Computed values

Experimentally, Hg0.8Cd0.2Te (alloy, F-43m) has a band gap of 0.16 eV (298 K, optical absorption). Within HISS, CdHg4Te5 [Imm2] is found to have a computed band gap of 0.46 eV.
Al on the Sn site (Al_Sn) in NiAs-type SnCu [P63/mmc] (1-in-16 replacement) was studied in r2SCAN, where its lattice constant a equals 4.113 Å, its lattice constant c equals 5.020 Å, its mean distance from the doped site to its 6 nearest neighbours equals 2.619 Å and its change in volume per atom equals -1.291 %.
Within PBEsol, Sb substituting for Pt in Pt2Te3 [R-3c] (1 in 12) is found to have a density of states within about 0.4 eV of the Fermi level of 0.512 states/eV per atom.
Pb substituting for Na (site 1 of 2) in KNa2SbCl6 [R3] (1 in 8) was studied in LDA (remark: doubtful: it includes the strain energy of another functional's geometry), where its substitution energy equals 3.31 eV.
the Y3C (11-20) surface [R-3m] (7.1 Å thick film) was studied in r²SCAN+SOC, where its surface energy equals 1.14 J/m².
Within MACE-MPA-0 (machine-learned potential), the (11-20) surface of Ti3InS6 [R-3] (8.7 Å film) is found to have a surface energy of 0.36 J/m².
Within r2SCAN, BaLaSi2 [Cmcm] is found to have a lattice constant a of 4.667 Å, a lattice constant b of 14.85 Å, a lattice constant c of 6.754 Å, a density of 4.719 g/cm³, a mean distance to the nearest neighbour of 2.881 Å and a shortest distance between two atoms of 2.452 Å.
Within HISS, the Co3In2O8 (110) surface [C2/m] (4.9 Å thick film) is found to have a net moment of 0.38 μB per atom.